Q: What does PBE give for a (110)-oriented half-Heusler TiPtGe surface (F-43m) (4.2 Å thin film)?
A: The surface energy is 1.72 J/m².

Q: What does PET-MAD-S 1.6 (machine-learned potential) give for a (11-20)-oriented ordered TaAs0.5P0.5 surface (P-6m2) (5.0 Å thin film)?
A: The surface energy is 2.19 J/m².